Calculated properties

formula & space group & case & method & remark & result \\
\hline
amorphous In-Ga-Zn-O (In:Ga:Zn = 4:1:1) & - & O atom (bonded to 3 In and 1 Zn; 2.68 Å from the defect) at interstitial H (charge -1; as H on metal; nearest metals In at 1.9 Å, Zn at 2.0 Å, In at 2.0 Å, Ga at 3.2 Å and In at 3.5 Å) & r2SCAN & such values missed their lab check; a learned potential made the glass; usually not the lowest form at this charge & ¹⁷O NMR quadrupolar coupling parameter C_Q 2.65 MHz; quadrupolar asymmetry parameter η$_Q$ 0.26 \\
elementary step WOCl$_4$* + Al* → WOCl$_3$* + AlCl* on W(110) & - & - & r²SCAN+rVV10//rev-vdW-DF2 & this method puts whole depositions too far uphill & reaction energy with each species adsorbed separately -1.08 eV \\
deposition of ruthenium on Ru(0001) by thermal ALD cycles of Ru(p-cymene)(C(CH2)3)/O$_2$ & - & doses: 10 Pa for 2 s then 100 Pa for 10 s, with 5 s purges, cymene: p-cymene, tmm: trimethylenemethane & a mean-field microkinetic model on optB88-vdW//rev-vdW-DF2 (worse than guessing on published processes) & this model missed its lab check; the model has no sink for the precursor's carbon, so any that stays limits growth & bottom of the ALD process temperature window, scan of 50–400 °C 300 °C \\
Ag & Fm-3m & Zr on Ag's site & r2SCAN & the same calculation in PBEsol missed its lab check & triply degenerate eigenvalue of the elastic dipole tensor (> 0 for dilatation of the crystal) 3.0 eV \\
β-Si$_3$N$_4$ & P6$_3$/m, no. 176 & interstitial Ir, net spin 1 μB at charge -2 and 0 μB at charge -3, in a metastable form at charge -2 & HSE06 & one charge is never the lowest (negative U); such energies were too low in their lab check & vertical emission energy for radiative capture of an electron by the defect in charge state -2 0.65 eV; E$_{abs}$ for electron photoemission to the conduction band from q = -3 (vertical) 2.95 eV; E$_{em}$ for hole capture at q = -3 (vertical, if radiative) 2.81 eV; vertical absorption energy for exciting a valence band electron to the defect at charge -2 5.12 eV \\
amorphous In-Ga-Zn-O (In:Ga:Zn = 1:1:2) & - & Zn atom (bonded to 4 O; 3.63 Å from the defect) at interstitial H (charge -1; as a hydroxyl; nearest metals Ga at 2.5 Å, Zn at 2.8 Å, In at 2.9 Å, Ga at 3.0 Å and Zn at 3.3 Å) & r2SCAN & such values missed their lab check; a learned potential made the glass; metals trap two of the electrons, and in HSE06 such forms are almost never as stable as charge +1; includes a lasting rearrangement of the glass & C_Q (e²qQ/h) of ⁶⁷Zn 26.5 MHz; quadrupolar asymmetry parameter η$_Q$ 0.83 \\
aqueous reaction CH3C(O)OOH + H14Si9 (SMILES [SiH2]1[SiH]2[SiH2][SiH]3[SiH2][SiH]1[SiH2][SiH]3[SiH2]2) → CH3COOH + H14OSi9 (SMILES O1[SiH]2[SiH2][SiH]3[SiH2][SiH]1[SiH2][SiH]([SiH2]2)[SiH2]3) & - & undissociated molecules at 1 mol/L in pure water, no explicit solvent & r²SCAN-D4/SMD//B3LYP-D4 & checked against only a few measurements & Gibbs free energy change for the reaction at 25 °C -454.5 kJ/mol \\
H-terminated Si$_{0.5}$Ge$_{0.5}$(100)-(2×1) (one H per dimer atom) & - & Cl atom (in ClMoO2; bonded to Mo) of the adsorbed product of the step Si-H* + MoO2Cl2 → Si-MoO2Cl* + HCl, coverage 0.82 per nm² & r²SCAN on r²SCAN+rVV10 geometries & one random arrangement of the alloy; the product may have lower forms & atoms-in-molecules (AIM) charge on Cl in the ground state -0.53 e \\
Al$_3$Zr & Pm$\bar{3}$m, no. 221 & interstitial Al & RPBE & not checked against measurements & effective energy of formation of the defect at 300 °C, stoichiometric crystal 3.21 eV \\
O vacancy near the nitrided SiO$_2$/4H-SiC interface (polar faces) & - & 3.9 Å into the amorphous SiO2 from interface 1, the Si face, (0001), of 4H-SiC against nitrided SiO2, at a site bonded to 2 Si & HSE06 & one site in one model; shallow levels aren't counted & favored charge state with the Fermi energy at the 4H-SiC VBM 2 e; stable charge state for E$_F$ at the 4H-SiC conduction band minimum 0.00 e \\
interstitial Cu atom in Si-rich hydrogenated amorphous silicon nitride (a-SiN:H) containing 13 at.% H & - & charge +1, mean over cells & r2SCAN & the glass is a bond-switching model & total magnetic moment at the transition state of migration 0 μ_B; distance from Cu to its nearest atom at the transition state of migration 2.16 Å; saddle-point strain energy of the amorphous network during migration 1.48 eV \\
Zr$_5$SiSb$_3$ & P6$_3$/mcm, no. 193 & r2SCAN structure & r²SCAN with spin–orbit coupling + Boltzmann transport with a constant relaxation time & the same calculation in r2SCAN missed its lab check on Hall coefficients for a constant mean free path & 295 K ordinary Hall coeff. (low field, B along a, − for electrons, + for holes) -27.6 ×10⁻¹⁰ m³/C; R$_H$ (ordinary, B → 0, B ∥ c, T = 295 K, negative if electron-like) -15.9 ×10⁻¹⁰ m³/C; direction-averaged ordinary low-field Hall coefficient R$_H$ at 295 K (negative for electrons) -23.7 ×10⁻¹⁰ m³/C \\
SiBr$_3$CH$_3$ on Si-terminated h-MoSi$_2$(10$\bar{1}$1) & - & - & detailed balance with unit sticking on optB88-vdW//rev-vdW-DF2 & the same calculation in rev-vdW-DF2 missed its lab check on binding energies & log10 of the thermal desorption rate constant k$_{des}$ in s⁻¹ at 200 °C 10.4; log10 of the thermal desorption rate constant k$_{des}$ in s⁻¹ at 300 °C 11.4; log10 of the thermal desorption rate constant k$_{des}$ in s⁻¹ at 400 °C 12.1 \\
S at the fcc Cu Σ13 (431)[$\bar{1}$11] symmetric tilt boundary & - & one solute atom per 0.98 nm² & RPBE & only its sign in r2SCAN was checked against measurements & Rice-Wang change in work of separation per solute atom, solute left in its as-cleaved position (negative if embrittling) -1.26 eV \\
4H-SiC & P6$_3$mc, no. 186 & Ni dopant on a Si site, on the hexagonal site of Si, net spin 3 μB at charge -1 and 2 μB at charge -2 & r2SCAN & such values missed their lab check & spectral width of the emission at T = 0 K (h⁺ capture, initial q = -2) 0.33 eV \\
oxygen vacancy containing two hydrogen atoms, low-density amorphous InGaZnO$_4$, 5.53 g/cc & - & mean over sites & DD-PBE0 & a learned potential made the glass; not checked against measurements & E$_a$,min of a single metal-to-metal H hop, q = 0 0.86 eV; smallest single-jump barrier from two H on metal atoms to molecular H$_2$ in the 0 charge state 1.57 eV; metal-to-oxygen transfer barrier for one of two metal-bound H (lowest single hop, giving M–H and OH, charge state 0) 1.73 eV \\
thorium at the coherent interface between Ir(111) and Ru(0001) & - & one solute atom per 0.77 nm², matched at 1:1 surface cells, rotated by 0°, Ru strained by 0.5% and 0.5% & r2SCAN & this method missed its lab check; an idealized interface, with no sites tried inside the Ru; the conductor would break within itself first & change in Griffith work of interfacial separation per solute atom (Rice-Wang, negative if embrittling), solute on the iridium fracture surface -4.39 eV; change in ideal work of separation per area, solute remaining on the Ir surface -0.92 J/m^2 \\
hydroxylated ($\bar{1}$11) surface of monoclinic ZrO$_2$, with 4.5 bridging OH groups per nm² & - & reaction O-H* + HfCl4 → O-HfCl3* + HCl, 1.33 nm² cell & HSE06-D3(BJ)//r²SCAN+rVV10 & r2SCAN+rVV10 missed its lab check on barriers; a higher saddle may lie on the way; an unconfirmed saddle; the saddle covers only part of the step; the saddle may be that of another motion & ΔE‡ relative to the separated reactants -2.81 eV \\
amorphous SiO2 of ordinary density, built by bond switching & - & one triplet O2 molecule, at one cell's bottleneck, in a ring of 7 Si and 7 O atoms, centred 2.44 Å from the nearest atom of the undisturbed glass, closest contact O to O 2.51 Å & r²SCAN on r²SCAN+rVV10 geometries & the same calculation in r2SCAN+rVV10 missed its lab check on average over such films; the glass is a bond-switching model; the search can miss sites where the gas takes an electron or reacts & energy barrier for permeation from the gas phase to the highest saddle point on the most favourable path through the glass 0.47 eV; bottleneck energy of the easiest diffusion path through the glass, relative to the most stable site 0.56 eV \\
TiAl & P4/mmm, no. 123 & freestanding 0.69-nm-thick (111)-oriented thin film, indices of the four-atom cell, 3 atomic layers & PBEsol on rescaled r²SCAN geometries & this method missed its lab check on elements' work functions & workfunction ϕ 4.35 eV \\
Au & Fm$\bar{3}$m, no. 225 & substitutional Mn dopant & PBEsol & this method missed its lab check & hydrostatic strain-induced shift in formation energy at ΔV/V = -1.5% -40 meV; hydrostatic strain-induced shift in formation energy at ΔV/V = +1.5% 35 meV; change in defect formation energy at -2% biaxial strain in the (111) plane -61 meV; change in defect formation energy at +2% biaxial strain in the (111) plane 6 meV; formation energy change ΔE$_{form}$ (uniaxial stress ∥ [100], -1% strain) -4 meV; formation energy change ΔE$_{form}$ (uniaxial stress ∥ [100], +1% strain) -1 meV \\
loss of one H atom from adsorbed CH$_2$CH to the Ir(211) surface, leaving C$_2$H$_2$* and H* & - & - & RPBE//rev-vdW-DF2 & - & E$_{TS}$ − E$_{IS}$, with the adsorbed reactant as initial state 0.84 eV \\
SiFN(CH$_3$)$_2$* -> SiN(CH$_3$)$_2$* + F* on δ-Ni$_2$Si(100) with Ni termination, in the b < a < c setting & - & - & optB88-vdW//rev-vdW-DF2 & not checked against measurements & reaction energy with each species adsorbed separately 0.84 eV \\
Rh(CH$_2$CHCH$_2$)(CO)$_2$/Rh(111) & - & - & rev-vdW-DF2 & this method missed its lab check on binding energies & free energy of adsorption with harmonic vibrational contributions at 200 °C and 10 Pa -1.83 eV; free energy of adsorption with harmonic vibrational contributions at 300 °C and 10 Pa -1.54 eV; free energy of adsorption with harmonic vibrational contributions at 400 °C and 10 Pa -1.25 eV \\